DFT results

Formula  Case  Method  Remark  Result
SiH3(ads) → SiH2(ads) + H(ads) on Si-terminated IrSi(011), axes b < a < c, at an Si precoverage of 15.3 nm⁻²  1.57 nm² of surface per periodic cell  harmonic transition-state theory on RPBE//rev-vdW-DF2  the layer is metastable  log10(k_1/s⁻¹), forward step, T = 200 °C 3.7; log10(k_1/s⁻¹), forward step, T = 300 °C 5.2; log10(k_1/s⁻¹), forward step, T = 400 °C 6.3
reaction HfCp2Cl2* → HfCpCl2* + (Cp)* on Hf/N-terminated HfN(100)  -  harmonic transition-state theory on RPBE//rev-vdW-DF2  DFT didn't follow the whole path  log10(k_1/s⁻¹), forward step, T = 200 °C -0.1; log10(k_1/s⁻¹), forward step, T = 300 °C 2.0; log10(k_1/s⁻¹), forward step, T = 400 °C 3.5; log₁₀(k_−1/s⁻¹), reverse step, per site with θ = 1 for each reacting adsorbate, T = 300 °C -4.0; log10 of the reaction probability per gas-surface collision at 300 °C -10.4
H2O* → OH* + H* on ethylbenzene-precovered Mo(110) (1.7 molecules/nm²)  1.75 nm² cell, PhEt: ethylbenzene  harmonic transition-state theory on RPBE//rev-vdW-DF2  the search may have missed a lower arrangement of the layer  log10(k_1/s⁻¹), forward step, T = 200 °C 6.3; log10(k_1/s⁻¹), forward step, T = 300 °C 7.4; log10(k_1/s⁻¹), forward step, T = 400 °C 8.2; log₁₀(k_−1/s⁻¹), reverse step, per site with θ = 1 for each reacting adsorbate, T = 300 °C -1.5
the reaction Ru(C2H5)Cp(CO)2* + O* → Ru(C2H5)Cp(CO)* + CO2* on Ru(0001) precovered with 5.0 O per nm²  1.59 nm² cell  harmonic transition-state theory on r²SCAN+rVV10//rev-vdW-DF2  the same calculation in rev-vdW-DF2 missed its lab check on clean surfaces' barriers; the barrier may be too low, as DFT didn't follow the whole path; DFT didn't follow the whole path; may be too fast, as any rise to the separated fragments isn't counted  log10 of the forward rate constant in s⁻¹ at 200 °C, per site at unit coverages -4.0; log10 of the forward rate constant in s⁻¹ at 300 °C, per site at unit coverages -1.2; log10 of the forward rate constant in s⁻¹ at 400 °C, per site at unit coverages 0.8
surface reaction CF2C(O)CC(CF3)O* → CF3C(O)CC(CF)O* + F* over θ-CuAl2(101) (Al/Cu termination)  -  harmonic transition-state theory on rev-vdW-DF2  this method missed its lab check on barriers; the surface itself rearranges  log10(k_1/s⁻¹), forward step, T = 200 °C 7.8; log10(k_1/s⁻¹), forward step, T = 300 °C 8.7; log10(k_1/s⁻¹), forward step, T = 400 °C 9.3; log₁₀(k_−1/s⁻¹), reverse step, per site with θ = 1 for each reacting adsorbate, T = 300 °C -4.2
the reaction SiH2I2* → SiHI2* + H* on Si-terminated MnP-type RhSi(011) (axes b < a < c) precovered with 4.4 CH2CHCH2 per nm²  1.58 nm² cell  harmonic transition-state theory on r²SCAN+rVV10//rev-vdW-DF2  the same calculation in rev-vdW-DF2 missed its lab check on clean surfaces' barriers; the barrier may be too low, as DFT didn't follow the whole path  log10(k_1/s⁻¹), forward step, T = 200 °C 1.0; log10(k_1/s⁻¹), forward step, T = 300 °C 3.1; log10(k_1/s⁻¹), forward step, T = 400 °C 4.5; log10 of the probability of reaction per impinging gas molecule at 300 °C, provided the layer does not block it -9.7
dissociation of adsorbed CHNH into CNH* and H* on Al-terminated Ni2Al3(10-11)  -  harmonic transition-state theory on rev-vdW-DF2  this method missed its lab check on barriers  log10(k_1/s⁻¹), forward step, T = 200 °C -6.6; log10(k_1/s⁻¹), forward step, T = 300 °C -3.0; log10(k_1/s⁻¹), forward step, T = 400 °C -0.5; log₁₀(k_−1/s⁻¹), reverse step, per site with θ = 1 for each reacting adsorbate, T = 300 °C 2.9
CH2CCH* dissociation to CHCCH* + H* on the RuAl(110) surface exposing both Al and Ru  -  harmonic transition-state theory on RPBE//rev-vdW-DF2  -  log10(k_1/s⁻¹), forward step, T = 200 °C 5.8; log10(k_1/s⁻¹), forward step, T = 300 °C 7.0; log10(k_1/s⁻¹), forward step, T = 400 °C 7.9; log₁₀(k_−1/s⁻¹), reverse step, per site with θ = 1 for each reacting adsorbate, T = 300 °C 8.2
cyclo[CCHCH2CHCHCHCHCH]* + * → cyclo[CCCH2CHCHCHCHCH]* + H* over Rh(100)  -  harmonic transition-state theory on rev-vdW-DF2  this method missed its lab check on barriers  log10(k_1/s⁻¹), forward step, T = 200 °C 9.4; log10(k_1/s⁻¹), forward step, T = 300 °C 10.0; log10(k_1/s⁻¹), forward step, T = 400 °C 10.5; log₁₀(k_−1/s⁻¹), reverse step, per site with θ = 1 for each reacting adsorbate, T = 300 °C 7.4
reaction SiH3CH3* → CH3* + SiH3* on Ru/Si-terminated CsCl-type RuSi(110) precovered with 8.2 CH3 per nm²  0.97 nm² of surface per periodic cell  harmonic transition-state theory on RPBE//rev-vdW-DF2  the surface itself rearranges; the layer rearranges into a higher form than its reference, and a lower one may exist; the saddle has no imaginary mode on a rigid slab; the saddle is mainly another motion than the bond's breaking; the reactant is unbound in this method, so this means little  log10(k_1/s⁻¹), forward step, T = 200 °C -14.9; log10(k_1/s⁻¹), forward step, T = 300 °C -10.2; log10(k_1/s⁻¹), forward step, T = 400 °C -6.9
c-[CCH(O)CH2CH2CCHCH2CH2]* + O* → c-[CCCH2CH2CCH(O)CH2CH2]* + OH* on Ir(100)  -  harmonic transition-state theory on RPBE//rev-vdW-DF2  -  log10 of the forward rate constant in s⁻¹ at 200 °C, per site at unit coverages 1.4; log10 of the forward rate constant in s⁻¹ at 300 °C, per site at unit coverages 3.4; log10 of the forward rate constant in s⁻¹ at 400 °C, per site at unit coverages 4.8; log₁₀(k_−1/s⁻¹), reverse step, per site with θ = 1 for each reacting adsorbate, T = 300 °C -1.1
SiClI* dissociation to SiI* + Cl* on the CoSi2(110) surface exposing both Co and Si  -  harmonic transition-state theory on r²SCAN+rVV10//rev-vdW-DF2  the same calculation in rev-vdW-DF2 missed its lab check on barriers; the barrier may be too low, as DFT didn't follow the whole path  log10(k_1/s⁻¹), forward step, T = 200 °C 6.5; log10(k_1/s⁻¹), forward step, T = 300 °C 7.6; log10(k_1/s⁻¹), forward step, T = 400 °C 8.3; log₁₀(k_−1/s⁻¹), reverse step, per site with θ = 1 for each reacting adsorbate, T = 300 °C 3.5
reaction Ti(CH3)2Cp2* → Ti(cyclo[CCHCHCHCH])(CH3)2(Cp)* + H* on Si-terminated C54-TiSi2(111) precovered with 2.8 (Cp) per nm²  1.82 nm² of surface per periodic cell  harmonic transition-state theory on rev-vdW-DF2  this method missed its lab check on clean surfaces' barriers; the surface itself rearranges; may be too fast, as any rise to the separated fragments isn't counted  log10(k_1/s⁻¹), forward step, T = 200 °C -4.1; log10(k_1/s⁻¹), forward step, T = 300 °C -1.5; log10(k_1/s⁻¹), forward step, T = 400 °C 0.3; log10 of the probability of reaction per impinging gas molecule at 300 °C, provided the layer does not block it -12.6
reaction ZrF4* + SiH3* → ZrF3* + SiH3F* on ZrSi2(021) with Si termination (axis convention c < a < b)  -  harmonic transition-state theory on RPBE//rev-vdW-DF2  the saddle is only one stage's, and another may be higher; DFT didn't follow the whole path  log10 of the forward rate constant in s⁻¹ at 200 °C, per site at unit coverages -0.2; log10 of the forward rate constant in s⁻¹ at 300 °C, per site at unit coverages 2.1; log10 of the forward rate constant in s⁻¹ at 400 °C, per site at unit coverages 3.8; log₁₀(k_−1/s⁻¹), reverse step, per site with θ = 1 for each reacting adsorbate, T = 300 °C 5.8
reaction TaH2Cp2* → TaH2(Cp)* + (Cp)* on N-terminated ε-TaN(10-11)  -  harmonic transition-state theory on r²SCAN+rVV10//rev-vdW-DF2  the same calculation in rev-vdW-DF2 missed its lab check on barriers; an adsorbate's ring lies on the surface, and has nearly left its metal  log10(k_1/s⁻¹), forward step, T = 200 °C 7.4; log10(k_1/s⁻¹), forward step, T = 300 °C 8.5; log10(k_1/s⁻¹), forward step, T = 400 °C 9.3
reaction CH2NH2* → CH2* + NH2* on Al/Cu-terminated η2-CuAl(001) (axes b < c < a)  -  harmonic transition-state theory on RPBE//rev-vdW-DF2  -  log10(k_1/s⁻¹), forward step, T = 200 °C -0.3; log10(k_1/s⁻¹), forward step, T = 300 °C 2.4; log10(k_1/s⁻¹), forward step, T = 400 °C 4.4; log₁₀(k_−1/s⁻¹), reverse step, per site with θ = 1 for each reacting adsorbate, T = 300 °C -2.3
I loss from MoI4* to give MoI3* and I* on the Si-terminated (112) facet of tetragonal-phase MoSi2 already carrying 8.1 Cl adatoms per nm²  1.24 nm² of surface per periodic cell  harmonic transition-state theory on RPBE//rev-vdW-DF2  the surface itself rearranges; it may split as it lands; the layer has a lower arrangement that the search missed; the layer rearranges into a higher form than its reference, and a lower one may exist; may include a further rebuilding of the surface; no saddle, and the path may rise further; may be too fast, as any rise to the separated fragments isn't counted; the reactant is unbound in this method, so this means little  log10(k_1/s⁻¹), forward step, T = 200 °C -21.1; log10(k_1/s⁻¹), forward step, T = 300 °C -15.4; log10(k_1/s⁻¹), forward step, T = 400 °C -11.4
Si3H8* → SiH3SiH2* + SiH3* step on a mixed Ni/Si-terminated NiSi(111) slab carrying 1.7 co-adsorbed CH2CHCH2 per nm²  1.16 nm² of surface per periodic cell  harmonic transition-state theory on RPBE//rev-vdW-DF2  getting through the layer probably has a higher barrier; the saddle is mainly another motion than the bond's breaking; the reactant is unbound in this method, so this means little  log10(k_1/s⁻¹), forward step, T = 200 °C 3.5; log10(k_1/s⁻¹), forward step, T = 300 °C 4.7; log10(k_1/s⁻¹), forward step, T = 400 °C 5.6
the reaction AlH(CH3)2* → Al(CH3)2* + H* on Al/Ni-terminated NiAl(110) precovered with 2.4 dmap per nm²  1.64 nm² cell, dmap: 1-dimethylamino-2-propoxide  harmonic transition-state theory on rev-vdW-DF2  this method missed its lab check on clean surfaces' barriers; the layer rearranges into a higher form than its reference, and a lower one may exist; an adsorbed state may be short-lived; the layer has a lower arrangement that the search missed; only an estimate, as no saddle converged  log10(k_1/s⁻¹), forward step, T = 200 °C 13.0; log10(k_1/s⁻¹), forward step, T = 300 °C 13.1; log10(k_1/s⁻¹), forward step, T = 400 °C 12.9
the reaction SiCl3OCH(CH3)2* → CH3CH(CH3)O* + SiCl3* on Si/Ti-terminated Ti5Si3(0001)  -  harmonic transition-state theory on optB88-vdW//rev-vdW-DF2  the same calculation in rev-vdW-DF2 missed its lab check on barriers; the program warned about an electronic state; only an estimate, as no saddle converged  log10(k_1/s⁻¹), forward step, T = 200 °C 3.2; log10(k_1/s⁻¹), forward step, T = 300 °C 4.9; log10(k_1/s⁻¹), forward step, T = 400 °C 6.1; log₁₀(k_−1/s⁻¹), reverse step, per site with θ = 1 for each reacting adsorbate, T = 300 °C -11.6; log10 of the reaction probability per gas-surface collision at 300 °C 0.0
the reaction WO2Cl2* → WO2Cl* + Cl* on Si-terminated tetragonal WSi2(112) precovered with 14.5 Si per nm²  1.24 nm² cell  harmonic transition-state theory on RPBE//rev-vdW-DF2  the surface itself rearranges; the search may have missed a lower arrangement of the layer; may be too fast, as any rise to the separated fragments isn't counted  log10(k_1/s⁻¹), forward step, T = 200 °C 3.8; log10(k_1/s⁻¹), forward step, T = 300 °C 5.1; log10(k_1/s⁻¹), forward step, T = 400 °C 6.1
SiH3Cl* → SiH2Cl* + H* on Ni-precovered, Si-terminated NiSi2(111) (15.6 Ni/nm²)  1.15 nm² of surface per periodic cell  harmonic transition-state theory on r²SCAN+rVV10//rev-vdW-DF2  the same calculation in rev-vdW-DF2 missed its lab check on clean surfaces' barriers  log10(k_1/s⁻¹), forward step, T = 200 °C 11.8; log10(k_1/s⁻¹), forward step, T = 300 °C 12.1; log10(k_1/s⁻¹), forward step, T = 400 °C 12.2; log₁₀(k_−1/s⁻¹), reverse step, per site with θ = 1 for each reacting adsorbate, T = 300 °C 10.2; log10 of the reaction probability per gas-surface collision at 300 °C 0.0
Si2Cl6* → SiCl2SiCl3* + Cl* on the Si-terminated NbSi2(10-12) surface with 3.9 CH3O/nm² preadsorbed  1.53 nm² of surface per periodic cell  harmonic transition-state theory on RPBE//rev-vdW-DF2  the surface itself rearranges; the layer rearranges into a higher form than its reference, and a lower one may exist; an adsorbed state may be short-lived; may be too fast, as any rise to the separated fragments isn't counted; the reactant is unbound in this method, so this means little  log10(k_1/s⁻¹), forward step, T = 200 °C 5.6; log10(k_1/s⁻¹), forward step, T = 300 °C 6.8; log10(k_1/s⁻¹), forward step, T = 400 °C 7.7
the reaction ScBr3* → ScBr2* + Br* on Al/Sc-terminated Al3Sc(111) precovered with 3.4 CH3CH(CH2)CH3 per nm²  1.16 nm² cell  harmonic transition-state theory on RPBE//rev-vdW-DF2  the layer rearranges into a higher form than its reference, and a lower one may exist; the barrier may be too high, as the path starts above the reactants' lowest state; the saddle has no imaginary mode on a rigid slab; may be too fast, as any rise to the separated fragments isn't counted; the reactant is unbound in this method, so this means little  log10(k_1/s⁻¹), forward step, T = 200 °C 5.9; log10(k_1/s⁻¹), forward step, T = 300 °C 7.0; log10(k_1/s⁻¹), forward step, T = 400 °C 7.8
dissociation of adsorbed CH3C(CH2)(CH3)NH2 into adsorbed CH3C(CH)(CH3)NH2 and H on W(110)  -  harmonic transition-state theory on r²SCAN+rVV10//rev-vdW-DF2  the same calculation in rev-vdW-DF2 missed its lab check on barriers  log10(k_1/s⁻¹), forward step, T = 200 °C 9.6; log10(k_1/s⁻¹), forward step, T = 300 °C 10.2; log10(k_1/s⁻¹), forward step, T = 400 °C 10.7; log₁₀(k_−1/s⁻¹), reverse step, per site with θ = 1 for each reacting adsorbate, T = 300 °C 1.3
Al(CH3CH(CH2)CH3)2* + ZrBr4* → Al(CH3CH(CH2)CH3)2Br* + ZrBr3* on Al-terminated D0_23 ZrAl3(110)  -  harmonic transition-state theory on rev-vdW-DF2  this method missed its lab check on barriers; further bonds break past the saddle  log10 of the forward rate constant in s⁻¹ at 200 °C, per site at unit coverages 5.3; log10 of the forward rate constant in s⁻¹ at 300 °C, per site at unit coverages 6.7; log10 of the forward rate constant in s⁻¹ at 400 °C, per site at unit coverages 7.7; log₁₀(k_−1/s⁻¹), reverse step, per site with θ = 1 for each reacting adsorbate, T = 300 °C 10.7
the reaction AlH3(N(CH3)3)* → AlH2(N(CH3)3)* + H* on Al-terminated Al3Ti(110) precovered with 7.1 Br per nm²  1.4 nm² cell  harmonic transition-state theory on rev-vdW-DF2  this method missed its lab check on clean surfaces' barriers; the surface itself rearranges; an adsorbed state may be short-lived; the layer has a lower arrangement that the search missed; the layer rearranges into a higher form than its reference, and a lower one may exist; the search may have missed a lower arrangement of the layer; may include a further rebuilding of the surface; may be too fast, as any rise to the separated fragments isn't counted  log10(k_1/s⁻¹), forward step, T = 200 °C 7.4; log10(k_1/s⁻¹), forward step, T = 300 °C 8.4; log10(k_1/s⁻¹), forward step, T = 400 °C 9.1
SiH2I2* → SiHI2* + H* on Br-precovered, Si-terminated TaSi2(10-12) (7.9 Br/nm²)  1.53 nm² of surface per periodic cell  harmonic transition-state theory on rev-vdW-DF2  this method missed its lab check on clean surfaces' barriers; the surface itself rearranges; an adsorbed state may be short-lived; it may split as it lands; the layer has a lower arrangement that the search missed; the layer rearranges into a higher form than its reference, and a lower one may exist; may include a further rebuilding of the surface; the barrier may be far too high, as the top wasn't joined to the reactant; no saddle, as the path falls straight to the products  log10(k_1/s⁻¹), forward step, T = 200 °C -9.0; log10(k_1/s⁻¹), forward step, T = 300 °C -5.3; log10(k_1/s⁻¹), forward step, T = 400 °C -2.7
bond scission in SiH3* yielding SiH2* + H* on Si-terminated HfSi(210) (axes chosen so that b < c < a)  -  harmonic transition-state theory on r²SCAN+rVV10//rev-vdW-DF2  the same calculation in rev-vdW-DF2 missed its lab check on barriers  log10(k_1/s⁻¹), forward step, T = 200 °C 10.8; log10(k_1/s⁻¹), forward step, T = 300 °C 11.3; log10(k_1/s⁻¹), forward step, T = 400 °C 11.6; log₁₀(k_−1/s⁻¹), reverse step, per site with θ = 1 for each reacting adsorbate, T = 300 °C 11.5
reaction TiCpCl3* → Ti(cyclo[CCHCHCHCH])Cl3* + H* on Al-terminated γ-TiAl(110) precovered with 3.7 CH3CH(CH2)CH3 per nm²  1.37 nm² of surface per periodic cell  harmonic transition-state theory on rev-vdW-DF2  this method missed its lab check on clean surfaces' barriers; the surface itself rearranges; the layer rearranges into a higher form than its reference, and a lower one may exist; may include a further rebuilding of the surface; may be too fast, as any rise to the separated fragments isn't counted  log10(k_1/s⁻¹), forward step, T = 200 °C -5.8; log10(k_1/s⁻¹), forward step, T = 300 °C -2.8; log10(k_1/s⁻¹), forward step, T = 400 °C -0.6; log10 of the probability of reaction per impinging gas molecule at 300 °C, provided the layer does not block it -15.9
the reaction AlH2(Cp)* → AlH(Cp)* + H* on Al/Co-terminated CoAl(110)  -  harmonic transition-state theory on optB88-vdW//rev-vdW-DF2  the same calculation in rev-vdW-DF2 missed its lab check on barriers; an adsorbate's ring lies on the surface, and has nearly left its metal  log10(k_1/s⁻¹), forward step, T = 200 °C 12.8; log10(k_1/s⁻¹), forward step, T = 300 °C 12.8; log10(k_1/s⁻¹), forward step, T = 400 °C 12.9; log₁₀(k_−1/s⁻¹), reverse step, per site with θ = 1 for each reacting adsorbate, T = 300 °C 12.6
H2O2(ads) → 2 OH(ads) on Co(0001)  -  harmonic transition-state theory on RPBE//rev-vdW-DF2  only an estimate, as no saddle converged  log10(k_1/s⁻¹), forward step, T = 200 °C 12.4; log10(k_1/s⁻¹), forward step, T = 300 °C 12.6; log10(k_1/s⁻¹), forward step, T = 400 °C 12.8; log₁₀(k_−1/s⁻¹), reverse step, per site with θ = 1 for each reacting adsorbate, T = 300 °C -16.9; log10 of the reaction probability per gas-surface collision at 300 °C -2.6